Simulation summary

r2SCAN+rVV10 run on Cs3TaS4 (Pnma) finished: average Cs Bader charge = 0.82 e, average Ta Bader charge = 2.05 e, average S Bader charge = -1.13 e
DFT-r2SCAN run on CaAl2O(BO3)2 (R32, No. 155) finished: computed E_gap = 5.38 eV
DFT-r2SCAN run on TaIr (P21/m, No. 11) finished: spectral reflectance R(λ) at 450 nm = 50 %, spectral reflectance R(λ) at 550 nm = 51 %, spectral reflectance R(λ) at 633 nm = 52 %, spectral reflectance R(λ) at 650 nm = 53 %
r2SCAN+U run on SrCeVO4 (I4mm, No. 107) finished: m_e* (DOS) = 2.3 m₀, effective DOS N_c (T = 300 K) = 8.7e+19 cm^-3, separation between the lowest conduction band and the next one of the same spin = 0.91 eV, hole effective mass = 29 m₀, density-of-states mass m_d* for holes = 21 m₀, valence-band effective DOS at 300 K = 2.4e+21 cm^-3
DFT-r2SCAN run on VW2Si6 (C222) finished: Im ε_inter at ħω = 0.5 eV = 25, Im ε_inter at ħω = 0.75 eV = 10, Im ε_inter at ħω = 1 eV = 4.9, Im ε_inter at ħω = 1.25 eV = 3.8, Im ε_inter at ħω = 1.5 eV = 11, Im ε_inter at ħω = 2 eV = 27
DFT-r2SCAN run on elpasolite Rb2NaScF6 finished: E_form = -3.59 eV per atom
DFT-r2SCAN run on Mg3AgIn12 (P4/mmm, No. 123) finished: unscreened free-electron (Drude) plasma energy = 8.29 eV, unscreened plasma energy (minimum over polarisation directions) = 8.06 eV, first (lowest) plasmon energy = 11.28 eV, localized surface plasmon resonance quality factor −ε_1/ε_2 at 633 nm = 2.4, percentage of solar radiation absorbed by an opaque slab = 11 %, visible light transmission (VLT) through a 10 nm film = 15 %
r2SCAN+rVV10 run on ZrP2S6 (R3, No. 146) finished: conduction-band effective mass = 1.60 m₀
DFT-r2SCAN run on HfFeNi4 (F-43m, No. 216) finished: Hf-5d N(E_F) per eV per Hf atom = 0.36, Fe-3d N(E_F) per eV per Fe atom = 0.57, Ni-3d N(E_F) per eV per Ni atom = 0.27
DFT-r2SCAN run on Mn2Fe2NiIrAl2 (P-4m2, No. 115) finished: average Mn Bader charge = 0.54 e, average Fe Bader charge = -0.49 e, average Ni Bader charge = -1.35 e, average Ir Bader charge = -2.42 e, average Al Bader charge = 1.84 e
DFT-r2SCAN run on Ca6GaN5 (P63/mcm) finished: mean Bader atomic volume of calcium = 13.8 Å3, mean Bader atomic volume of gallium = 15.8 Å3, mean Bader atomic volume of nitrogen = 21.9 Å3
r2SCAN+rVV10 run on Hg3ZrS2Cl6 (P21/c, No. 14) finished: elastic modulus c11 = 38.4 GPa, elastic modulus c12 = 20.3 GPa, elastic modulus c13 = 16.1 GPa, elastic modulus c22 = 39.6 GPa, elastic modulus c23 = 20.0 GPa, elastic modulus c33 = 49.7 GPa